Simulation summary

La2ZnCrO6 in R-3 by HSE06 => magnetic moment 0.20 Bohr magnetons per atom
CN in Pnnm, Be(N) center, 1 of 16 replaced by PET-OMat-S+D3(BJ) (machine-learned potential) => substitution energy E_sub 2.39 eV